Computed values

perovskite SrTiO3 with 1 La and 1 Na both substituting for Sr per 8 formula units, lowest-energy configuration found, zero stress, space group C2 / r2SCAN+rVV10 (remark: not checked against measurements) / effective coordination number of Na 10.8 / largest deviation of Na from its ideal lattice site 0.06 Å / average La bond length 2.659 Å / minimum first-shell bond length R_min of La 2.570 Å / effective coordination number of La 11.0 / largest deviation of La from its ideal lattice site 0.03 Å